{"formula": "monoclinic hafnia", "case": "Sn_Hf–W_Hf center, charge -2, spin 1, about C1 symmetry, nucleus: O with 3 Hf at 2.15 to 2.21 Å and 1 W at 2.16 Å, 2.16 Å from the atom with the most spin", "xc": "HSE06", "smallest-magnitude principal value of the ¹⁷O hyperfine tensor [MHz]": -0.66, "principal component of A(¹⁷O) with the second-largest magnitude [MHz]": 2.89, "oxygen-17 hyperfine interaction tensor eigenvalue farthest from zero [MHz]": -4.89, "core-polarisation term of the isotropic ¹⁷O HFCC [MHz]": 1.47}
{"formula": "α-cristobalite SiO2(101) with 4.9 single silanols per nm²", "case": "band of the Si-O stretch of OH bonded to Si (mixed with the bend of OH bonded to Si; motion of the slab's own bonds; the 3rd highest in wavenumber of 3 such; one mode per cell) at the reacting site after the step O-HfBr3* + H → O-HfBr2* + HBr (earlier: HfBr4 binds at O-H and loses Br as HBr), 1.6 nm² cell", "xc": "rev-vdW-DF2", "remark": "such values missed their lab check in r2SCAN+rVV10; the product may have lower forms; less sure, as it couples to atoms that were held", "ν̃_harm [1/cm]": 852}